DFT results

r2SCAN predicts that ZnSbF7 [Imma] has an electrons per atom (filled shells, Zn 3d) of 9.9, a band centre from the valence band top (filled shells, Zn 3d) of -3.10 eV, an electrons per atom (filled shells, Sb 5s) of 0.6, a band centre from the valence band top (filled shells, Sb 5s) of -8.42 eV, an electrons per atom (filled shells, Sb 5p) of 0.8 and a band centre from the valence band top (filled shells, Sb 5p) of -5.10 eV.
r2SCAN predicts that PdCu2Au2Zn2 [C2/m] has a mean Bader basin volume (Pd) of 16.7 Å³, a mean Bader basin volume (Cu) of 11.8 Å³, a mean Bader basin volume (Au) of 18.4 Å³ and a mean Bader basin volume (Zn) of 11.8 Å³.
r2SCAN predicts that InAu2Sr2 [C2/c] has a states at the Fermi level of 0.62 per eV per atom.
r2SCAN+rVV10 gives CaAs4 [P41212] a mean Bader charge (Ca) of 1.46 e and a mean Bader charge (As) of -0.36 e.
r2SCAN gives LiGaMo2O8 [P-1] a shear modulus of 31.6 GPa, a Young's modulus of 80.8 GPa, a Poisson ratio of 0.28, a density of 4.21 g/cm³, a hydrostatic bulk modulus of 47.5 GPa and a universal anisotropy index of 2.2. As measured, LiGaMo2O8 (phase not stated) has a density of 4.13 g/cm³ (single crystal).
r2SCAN predicts that Al4HgO7 [C2/c] has a nearest neighbours (Al–O) of 1.74 Å and a nearest neighbours (Hg–O) of 2.32 Å.
r2SCAN gives GaCuGe13Si17 [Pm] a states at the Fermi level of 0.10 per eV per atom.
r2SCAN gives InZnMg2Ba [I4mm] a states at the Fermi level of 0.61 per eV per atom.